Simulation summary

- Hg2STe (space group P3m1, #156), on the lattice of Cd2STe: PET-OMat-S+D3(BJ) (machine-learned potential) bulk modulus B_0 50 GPa
- Zr6BSnSi (space group P-62c, #190): PET-OMat-S (machine-learned potential) bulk modulus B_0 118 GPa
- ScSiGeNbO8 (space group I-4m2, #119): SevenNet-l3i5 (machine-learned potential) bulk modulus B_0 209 GPa
- W3TaSe8 (space group Pmm2, #25): GFN1-xTB (tight binding) bulk modulus B_0 56 GPa
- K4SbTaO6 (space group P3, #143): DFT (r2SCAN) bulk modulus B_0 45 GPa
- Hg5Se4Te (space group I-4m2, #119): PET-MAD-S 1.6 (machine-learned potential) bulk modulus B_0 44 GPa
- VNbMoSi6 (space group P2, #3): SevenNet-l3i5 (machine-learned potential) bulk modulus B_0 186 GPa
- SnCdSeTe (space group P4/mmm, #123): PET-MAD-S 1.6 (machine-learned potential) bulk modulus B_0 51 GPa
- TiCoTa (space group P3m1, #156): MACE-MPA-0 (machine-learned potential) bulk modulus B_0 150 GPa
- spinel magnesium cobaltite, started as Fd-3m: DFT (r2SCAN) bulk modulus B_0 216 GPa
- Pb2GeSn (space group Pmm2, #25): PET-MAD-S 1.6 (machine-learned potential) bulk modulus B_0 41 GPa
- MoSeTe (space group P-6m2, #187): PBE+D3(BJ) bulk modulus B_0 53 GPa